[rev-vdW-DF2] BCl3 adsorbed on bare Ru(10-10), coverage 1.09 per nm², intact (remark: at best metastable, as a reacted form is lower in r2SCAN+rVV10): shortest bond from adsorbate B to surface Ru = 2.13 Å
[HISS + transition-state theory with a kT/h prefactor] dangling bond on a silicon atom with two Si and one O nearest neighbors, in the vicinity of the Al2O3/Si(001) interface, 0.6 Å into the Si from interface 2, the lower (001) face of Si against Al2O3, total charge 0, reaction: Si-H + H2O → Si-OH + H2 (remark: one path at one site in one model; not checked against measurements): log10 of the zero-point-corrected forward rate per second (at 125 °C) = -5.3, log10 of the zero-point-corrected forward rate per second (at 400 °C) = 2.4, log10 of the zero-point-corrected reverse rate per second (at 125 °C) = -10.1, log10 of the zero-point-corrected reverse rate per second (at 400 °C) = -0.4
[B3LYP-D4/C-PCM] third intermediate in the aqueous cleavage of the Si-O bond of Si(OH)2F-OH by HF with H3PO4, 3 further explicit waters, etchant at 1 mol/L, its parts already together, associative path; at this point: adduct: Si-O distance (bond to the leaving group) = 1.863 Å
[RPBE on rescaled r²SCAN geometries] Ir (Fm-3m), cleavage on the (210) plane, with a stepped cut in a cell of 4.71 × 7.19 Å at 77° (remark: not checked against measurements): relaxed work of separation (both faces together, for the lowest structure found in r2SCAN) = 5.46 J/m²
[r2SCAN meta-GGA] sapphire (alumina), complex formed by Cl incorporated on the O sublattice and Ca incorporated on the Al sublattice, defect charge of 0 (remark: such values missed their lab check): initial-state O 1s binding-energy shift from the perfect crystal (one atom 4.0 Å from the defect's centre) = 0.13 eV, initial-state O 1s binding-energy shift from the perfect crystal (one atom 4.3 Å from the defect's centre) = -0.34 eV, initial-state O 1s binding-energy shift from the perfect crystal (one atom 4.8 Å from the defect's centre) = 0.31 eV, initial-state O 1s binding-energy shift from the perfect crystal (one atom 5.1 Å from the defect's centre) = -0.42 eV
[DFT-LDA] antipolar orthorhombic (Pbca) HfO2 with La on 3.12% of the cation sites and P on 3.12% of the cation sites, stress-free, one quasi-random Hf30LaPO64 cell (remark: not checked against measurements): energy relative to the polar Pca21 phase = 4.2 meV per formula unit
[r2SCAN meta-GGA] Al1 Os1 (Pm-3m, #221), freestanding 0.83-nm-diameter nanowire oriented along the [100] direction, 12 atoms per unit cell, composition Al6Os6 (remark: this method missed its lab check on elements' work functions; magnetic here, unlike the bulk, perhaps spuriously): work function = 4.32 eV
[DD-RSH-CAM] Ta3N5 (Cmcm), Pt on Ta's site, on the 8f site with 6 N neighbours at a mean 2.09 Å (remark: a further charge may be stable; a charge may not be stable): lowest stable charge = -3 e
[r2SCAN meta-GGA] aluminum nitride (P6_3mc, #186), ordered alloy with Te substituting for 1 of 8 N atoms, B4 parent lattice, cell formula Al8N7Te, cell symmetry P3m1, total charge 0, tensile axis [0001], uniaxial stress conditions (remark: the structure may change to another form before the highest stress): volume change (at 19.6% tensile strain) = 15.7 %, volume change (at 20% tensile strain) = 16.1 %, volume change (at 20.6% tensile strain) = 16.7 %, volume change (at 21.2% tensile strain) = 17.3 %, volume change (at 22.5% tensile strain) = 18.7 %
[r2SCAN meta-GGA] m-hafnium oxide, S incorporated on the O sublattice, defect charge +4, O site with CN = 3, host d(O–Hf) = 2.04–2.14 Å (remark: metastable, as the same atoms form a lower defect): Bader charge of O (one atom 2.7 Å from the defect's centre) = -1.30 e, Bader charge of Hf (one atom 2.7 Å from the defect's centre) = 2.60 e, Bader charge of O (mean over 2 atoms 2.8 Å from the defect's centre) = -1.35 e, Bader charge of O (one atom 2.9 Å from the defect's centre) = -1.31 e, Bader charge of O (one atom 3.1 Å from the defect's centre) = -1.33 e, Bader charge of Hf (one atom 3.1 Å from the defect's centre) = 2.62 e
[r²SCAN-D4//ωB97X-D3(BJ)] the gas-phase dissociation MnCp(CO)(OH2) → MnCp(CO) + H2O (remark: not checked against measurements; a ground state's spin is unsure): bond dissociation energy at 0 K = 0.21 eV
[PBEsol on rescaled r²SCAN geometries] Ru2 Si1 (Pnma, #62), freestanding 0.79-nm-diameter nanowire oriented along the [010] direction, 15 atoms per unit cell, composition Ru10Si5 (remark: functionals differ widely on its moments): density of states at the Fermi level = 0.969 states/(eV atom)
[HSE06 hybrid DFT] V_N defect in the interface region of Si3N4 on Si(111), at a depth of 3.2 Å in amorphous Si3N4 from interface 1, 3-fold coordinated by Si (remark: one site in one model; this method missed its lab check; includes rebonding): mass-weighted displacement ΔQ between the charge states (0/-1) = 4.4 amu^½ Å
[HISS] rutile tin dioxide (P4_2/mnm, #136), C incorporated on the O sublattice, N↑ − N↓ equivalent to 1 μB at q = +3 and 0 μB at q = +2 (remark: it has rearranged away from the named sites; the same atoms are lower as another defect; this method missed its lab check): transition level above valence band (+3/+2) = 2.61 eV, transition level below conduction band (+3/+2) = 1.44 eV
[r²SCAN on HSE06 geometries] monoclinic zirconia, Ir incorporated on the Zr sublattice, charge -2, spin 1/2, about C1 symmetry, nucleus: Zr with 7 O at 2.06 to 2.29 Å and 1 Ir at 2.83 Å, 2.83 Å from the atom with the most spin (remark: not checked against measurements; this charge is never the stable one): quadrupole coupling eQVzz/h of ⁹¹Zr = -18.5 MHz
[HSE06 hybrid DFT] MgZn3Se4 (P-43m), Re on Zn's site, an ordered alloy: distance from the Re atom to its nearest neighbour, Se (charge +3) = 2.35 Å, displacement of the Re atom from the lattice site (charge +3) = 0.02 Å, distance from the Re atom to its nearest neighbour, Se (charge +2) = 2.39 Å, displacement of the Re atom from the lattice site (charge +2) = 0.02 Å, distance from the Re atom to its nearest neighbour, Se (charge +1) = 2.42 Å, displacement of the Re atom from the lattice site (charge +1) = 0.01 Å